{"formula": "Be4Te3Se", "sg": "P-4m2", "xc": "r²SCAN+rVV10", "ΔE_f [eV atom⁻¹]": -0.55}
{"formula": "CuBr2", "sg": "C2/m", "xc": "r²SCAN+rVV10", "magnetic moment per atom [μB per atom]": 0.00}